Computed values

Compound & Space group & System & Method & Mean nearest-neighbour distance [Å] & Slab thickness between the outermost nuclei [Å] & Shortest interatomic distance [Å] \\
\hline
trigonal Zn$_{5}$MgO$_{6}$ & P31m & (10$\bar{1}$0)-oriented surface, 14.8 Å film & PBE & 1.965 & 13.19 & 1.881 \\
trigonal Cd$_{3}$Se$_{2}$Te & P3m1 & (11$\bar{2}$0)-oriented surface, 9.0 Å film & PBE & 2.668 & 7.618 & 2.623 \\
ZrTiSi4 & Amm2 & (010) surface, 3.6 Å film & PBE & 2.434 & 4.834 & 2.331 \\
B1 cadmium oxide & - & (110)-oriented surface, 11.8 Å film & PBE & 2.332 & 9.971 & 2.283 \\
rhombohedral CuCoSi$_{4}$ & R$\bar{3}$m & (11$\bar{2}$0)-oriented surface, 5.8 Å film & PBE & 2.341 & 4.072 & 2.275 \\
FeNi2 & I4/mmm & (110) surface, 5.3 Å film & PBE & 2.467 & 3.550 & 2.457 \\
tetragonal PbZnSc$_{2}$ & P4/mmm & (110)-oriented surface, 4.9 Å film & PBEsol & 2.818 & 3.393 & 2.759 \\
AuCu3-type ScIn3 & Pm-3m & (111) surface, 10.3 Å film & PBEsol & 3.068 & 8.138 & 3.018 \\